Calculated properties

r²SCAN+D3(BJ) predicts that C4Br4S3 (P-1, no. 2) ((010) in-plane biaxial strain of -1.5%) has a theoretical band gap of 1.5 eV. hybrid DFT (HSE06) predicts that Pd6MnNiS8 (P2/m, no. 10) has a theoretical band gap of 0.0 eV. HISS gives Sc4AgNi2Cd (R-3m, no. 166) a theoretical band gap of 0.0 eV. hybrid DFT (HSE06) gives HfTi2Cr2N5 (R3m, no. 160) ((0001) in-plane biaxial strain of +0.8%) a theoretical band gap of 0.0 eV. HSE06+D3 predicts that Te2I (ditellurium iodide) (C2/m, no. 12) has a theoretical band gap of 1.0 eV. In experiments on Te2I (phase not stated), the band gap is 0.69 eV (single crystal, thermal gap from conductivity, electrical conductivity vs temperature). DFT-PBEsol predicts that Zr4Ta2SiC4 (C2/m, no. 12) (2 GPa) has a theoretical band gap of 0.0 eV. hybrid DFT (HSE06) predicts that YCo2Si2 (I4/mmm) (at 10 GPa) has a theoretical band gap of 0.0 eV. hybrid DFT (HSE06) predicts that Co2PtNi (P4/mmm, no. 123) has a theoretical band gap of 0.0 eV. rev-vdW-DF2 gives ordered BiSbS1.5Te1.5 (P2/m, no. 10) a theoretical band gap of 0.0 eV. DFT (LDA) gives Mg3BN3 (magnesium boron nitride) (P4/mmm, no. 123) a theoretical band gap of 0.3 eV. revTPSS gives orthorhombic palladium monosilicide (+2.25% uniaxial deformation along [010]) a theoretical band gap of 0.0 eV. Experiment gives unstrained PdSi (B31, Pnma) a band gap of 0 eV (a metal, no gap). hybrid DFT (HSE06) gives LiNaBi2Te4 (Imma) (Imma order with 62% unlike pairs) a theoretical band gap of 0.0 eV. rVV10 predicts that C10H10I4N2Zn (P2_1/c, no. 14) has a theoretical band gap of 1.1 eV. hybrid DFT (HSE06) gives NbVO5 (P4/nmm, no. 129) (+1% uniaxial deformation along [001]) a theoretical band gap of 3.1 eV. HSE06+D3(BJ) predicts that C22H18O2 (P-1, no. 2) (4 GPa) has a theoretical band gap of 2.9 eV. hybrid DFT (HSE06) predicts that V4Co5Sb5 (I-4, no. 82) (+2% biaxial (100) strain at constant perpendicular cell length) (remark: doubtful: the step to a band edge, which was taken from another method's bands, may not hold here) has a theoretical band gap of 1.3 eV.